{"compound": "Mo₂W₃TaN₆", "space_group": "P3m1", "system": "+0.8% (0001) biaxial strain", "method": "GGA-PBEsol", "volume per atom [Å³ per atom]": 10}
{"compound": "cubic Laves phase Al₂Lu", "space_group": "Fd3̄m", "method": "GGA-PBE", "volume per atom [Å³ per atom]": 19}